PbIn3Ni4Zr4Li3 [No. 160], temperature: 300
functional: Boltzmann equation in PET-OMat, on a structure that the potential relaxed and DFT didn't
off-diagonal fraction κOD/κL at 300 K (phonon Boltzmann transport, MLFF): 3.05 %
four-phonon scattering fraction for heat-carrying phonons at 300 K (BTE, MLIP): 5.4 %
mean free path above which phonons carry half of the heat at 300 K (Boltzmann transport, machine-learned potential): 36.0 nm
a-axis lattice thermal conductivity at 300 K (BTE, machine-learned potential): 5.63 W/mK
κ_lat along the b axis at 300 K from the phonon Boltzmann equation with a machine-learned potential: 5.63 W/mK
κL along c at 300 K (MLIP-BTE): 4.16 W/mK

NaIrSe2 [R-3m], temperature: 300
functional: Boltzmann equation in PET-MAD, on a structure that the potential relaxed and DFT didn't
off-diagonal fraction κOD/κL at 300 K (phonon Boltzmann transport, MLFF): 2.12 %
four-phonon scattering fraction for heat-carrying phonons at 300 K (BTE, MLIP): 11.3 %
mean free path above which phonons carry half of the heat at 300 K (Boltzmann transport, machine-learned potential): 20.4 nm
a-axis lattice thermal conductivity at 300 K (BTE, machine-learned potential): 6.84 W/mK
κ_lat along the b axis at 300 K from the phonon Boltzmann equation with a machine-learned potential: 6.84 W/mK
κL along c at 300 K (MLIP-BTE): 1.51 W/mK

Zn3Cs2Te4 [No. 72], temperature: 300
functional: Boltzmann equation in PET-MAD, on a structure that the potential relaxed and DFT didn't
off-diagonal fraction κOD/κL at 300 K (phonon Boltzmann transport, MLFF): 19.00 %
four-phonon scattering fraction for heat-carrying phonons at 300 K (BTE, MLIP): 15.0 %
mean free path above which phonons carry half of the heat at 300 K (Boltzmann transport, machine-learned potential): 9.8 nm
a-axis lattice thermal conductivity at 300 K (BTE, machine-learned potential): 0.79 W/mK
κ_lat along the b axis at 300 K from the phonon Boltzmann equation with a machine-learned potential: 0.76 W/mK
κL along c at 300 K (MLIP-BTE): 0.50 W/mK

GaZnON [No. 156], temperature: 300, grain: 20
functional: Boltzmann equation in PET-MAD, on a structure that the potential relaxed and DFT didn't
off-diagonal fraction κOD/κL at 300 K (phonon Boltzmann transport, MLFF): 0.09 %
four-phonon scattering fraction for heat-carrying phonons at 300 K (BTE, MLIP): 7.0 %
mean free path above which phonons carry half of the heat at 300 K (Boltzmann transport, machine-learned potential): 392.1 nm
a-axis lattice thermal conductivity at 300 K (BTE, machine-learned potential): 77.99 W/mK
κ_lat along the b axis at 300 K from the phonon Boltzmann equation with a machine-learned potential: 77.99 W/mK
κL along c at 300 K (MLIP-BTE): 68.23 W/mK

Be4PoTe3 [No. 215], temperature: 300
functional: Boltzmann equation in PET-MAD, on a structure that the potential relaxed and DFT didn't
off-diagonal fraction κOD/κL at 300 K (phonon Boltzmann transport, MLFF): 0.68 %
four-phonon scattering fraction for heat-carrying phonons at 300 K (BTE, MLIP): 12.6 %
mean free path above which phonons carry half of the heat at 300 K (Boltzmann transport, machine-learned potential): 175.6 nm
a-axis lattice thermal conductivity at 300 K (BTE, machine-learned potential): 39.90 W/mK
κ_lat along the b axis at 300 K from the phonon Boltzmann equation with a machine-learned potential: 39.90 W/mK
κL along c at 300 K (MLIP-BTE): 39.90 W/mK

Cs5GeAs3 [Pnma], temperature: 300
functional: Boltzmann equation in PET-MAD, on a structure that the potential relaxed and DFT didn't
off-diagonal fraction κOD/κL at 300 K (phonon Boltzmann transport, MLFF): 42.46 %
four-phonon scattering fraction for heat-carrying phonons at 300 K (BTE, MLIP): 10.4 %
mean free path above which phonons carry half of the heat at 300 K (Boltzmann transport, machine-learned potential): 7.5 nm
a-axis lattice thermal conductivity at 300 K (BTE, machine-learned potential): 0.23 W/mK
κ_lat along the b axis at 300 K from the phonon Boltzmann equation with a machine-learned potential: 0.35 W/mK
κL along c at 300 K (MLIP-BTE): 0.23 W/mK

BeSrAsH [No. 156], temperature: 300, grain: 50
functional: Boltzmann equation in PET-MAD, on a structure that the potential relaxed and DFT didn't
off-diagonal fraction κOD/κL at 300 K (phonon Boltzmann transport, MLFF): 0.28 %
four-phonon scattering fraction for heat-carrying phonons at 300 K (BTE, MLIP): 25.2 %
mean free path above which phonons carry half of the heat at 300 K (Boltzmann transport, machine-learned potential): 45.3 nm
a-axis lattice thermal conductivity at 300 K (BTE, machine-learned potential): 18.66 W/mK
κ_lat along the b axis at 300 K from the phonon Boltzmann equation with a machine-learned potential: 18.66 W/mK
κL along c at 300 K (MLIP-BTE): 11.36 W/mK

calcite-type aluminium orthoborate [No. 167], temperature: 300
functional: Boltzmann equation in PET-MAD, on a structure that the potential relaxed and DFT didn't
off-diagonal fraction κOD/κL at 300 K (phonon Boltzmann transport, MLFF): 1.27 %
four-phonon scattering fraction for heat-carrying phonons at 300 K (BTE, MLIP): 3.5 %
mean free path above which phonons carry half of the heat at 300 K (Boltzmann transport, machine-learned potential): 36.5 nm
a-axis lattice thermal conductivity at 300 K (BTE, machine-learned potential): 41.00 W/mK
κ_lat along the b axis at 300 K from the phonon Boltzmann equation with a machine-learned potential: 41.00 W/mK
κL along c at 300 K (MLIP-BTE): 39.81 W/mK

ZnHgAs4 [No. 76], temperature: 300
functional: Boltzmann equation in PET-MAD, on a structure that the potential relaxed and DFT didn't
off-diagonal fraction κOD/κL at 300 K (phonon Boltzmann transport, MLFF): 4.72 %
four-phonon scattering fraction for heat-carrying phonons at 300 K (BTE, MLIP): 9.3 %
mean free path above which phonons carry half of the heat at 300 K (Boltzmann transport, machine-learned potential): 110.5 nm
a-axis lattice thermal conductivity at 300 K (BTE, machine-learned potential): 2.15 W/mK
κ_lat along the b axis at 300 K from the phonon Boltzmann equation with a machine-learned potential: 2.15 W/mK
κL along c at 300 K (MLIP-BTE): 2.20 W/mK

CaSc2Zr3Co4Bi4Te2 [P3m1], temperature: 300
functional: Boltzmann equation in PET-MAD, on a structure that the potential relaxed and DFT didn't
off-diagonal fraction κOD/κL at 300 K (phonon Boltzmann transport, MLFF): 4.86 %
four-phonon scattering fraction for heat-carrying phonons at 300 K (BTE, MLIP): 4.9 %
mean free path above which phonons carry half of the heat at 300 K (Boltzmann transport, machine-learned potential): 39.3 nm
a-axis lattice thermal conductivity at 300 K (BTE, machine-learned potential): 5.61 W/mK
κ_lat along the b axis at 300 K from the phonon Boltzmann equation with a machine-learned potential: 5.61 W/mK
κL along c at 300 K (MLIP-BTE): 3.26 W/mK

InCsSb4 [No. 62], temperature: 300
functional: Boltzmann equation in PET-MAD, on a structure that the potential relaxed and DFT didn't
off-diagonal fraction κOD/κL at 300 K (phonon Boltzmann transport, MLFF): 7.35 %
four-phonon scattering fraction for heat-carrying phonons at 300 K (BTE, MLIP): 17.8 %
mean free path above which phonons carry half of the heat at 300 K (Boltzmann transport, machine-learned potential): 15.2 nm
a-axis lattice thermal conductivity at 300 K (BTE, machine-learned potential): 0.55 W/mK
κ_lat along the b axis at 300 K from the phonon Boltzmann equation with a machine-learned potential: 2.17 W/mK
κL along c at 300 K (MLIP-BTE): 0.53 W/mK

actinium sesquioxide (Ac2O3) [No. 164], temperature: 300
functional: Boltzmann equation in PET-MAD, on a structure that the potential relaxed and DFT didn't
off-diagonal fraction κOD/κL at 300 K (phonon Boltzmann transport, MLFF): 2.51 %
four-phonon scattering fraction for heat-carrying phonons at 300 K (BTE, MLIP): 11.3 %
mean free path above which phonons carry half of the heat at 300 K (Boltzmann transport, machine-learned potential): 23.5 nm
a-axis lattice thermal conductivity at 300 K (BTE, machine-learned potential): 6.62 W/mK
κ_lat along the b axis at 300 K from the phonon Boltzmann equation with a machine-learned potential: 6.62 W/mK
κL along c at 300 K (MLIP-BTE): 4.75 W/mK

Y2GeO5 [Pnma], temperature: 300
functional: Boltzmann equation in PET-MAD, on a structure that the potential relaxed and DFT didn't
off-diagonal fraction κOD/κL at 300 K (phonon Boltzmann transport, MLFF): 7.35 %
four-phonon scattering fraction for heat-carrying phonons at 300 K (BTE, MLIP): 2.7 %
mean free path above which phonons carry half of the heat at 300 K (Boltzmann transport, machine-learned potential): 64.9 nm
a-axis lattice thermal conductivity at 300 K (BTE, machine-learned potential): 5.74 W/mK
κ_lat along the b axis at 300 K from the phonon Boltzmann equation with a machine-learned potential: 10.71 W/mK
κL along c at 300 K (MLIP-BTE): 6.14 W/mK

LuS2 [No. 2], temperature: 300
functional: Boltzmann equation in PET-MAD, on a structure that the potential relaxed and DFT didn't
off-diagonal fraction κOD/κL at 300 K (phonon Boltzmann transport, MLFF): 1.97 %
four-phonon scattering fraction for heat-carrying phonons at 300 K (BTE, MLIP): 5.7 %
mean free path above which phonons carry half of the heat at 300 K (Boltzmann transport, machine-learned potential): 34.1 nm
a-axis lattice thermal conductivity at 300 K (BTE, machine-learned potential): 4.84 W/mK
κ_lat along the b axis at 300 K from the phonon Boltzmann equation with a machine-learned potential: 4.89 W/mK
κL along c at 300 K (MLIP-BTE): 3.59 W/mK

AlNbO3 [Pca21], temperature: 300
functional: Boltzmann equation in PET-MAD, on a structure that the potential relaxed and DFT didn't
off-diagonal fraction κOD/κL at 300 K (phonon Boltzmann transport, MLFF): 1.18 %
four-phonon scattering fraction for heat-carrying phonons at 300 K (BTE, MLIP): 1.9 %
mean free path above which phonons carry half of the heat at 300 K (Boltzmann transport, machine-learned potential): 63.5 nm
a-axis lattice thermal conductivity at 300 K (BTE, machine-learned potential): 42.60 W/mK
κ_lat along the b axis at 300 K from the phonon Boltzmann equation with a machine-learned potential: 7.31 W/mK
κL along c at 300 K (MLIP-BTE): 52.62 W/mK

UMnSrBaO6 [No. 7], temperature: 300
functional: Boltzmann equation in PET-OMat, on a structure that the potential relaxed and DFT didn't
off-diagonal fraction κOD/κL at 300 K (phonon Boltzmann transport, MLFF): 23.19 %
four-phonon scattering fraction for heat-carrying phonons at 300 K (BTE, MLIP): 9.5 %
mean free path above which phonons carry half of the heat at 300 K (Boltzmann transport, machine-learned potential): 15.7 nm
a-axis lattice thermal conductivity at 300 K (BTE, machine-learned potential): 2.04 W/mK
κ_lat along the b axis at 300 K from the phonon Boltzmann equation with a machine-learned potential: 1.89 W/mK
κL along c at 300 K (MLIP-BTE): 1.83 W/mK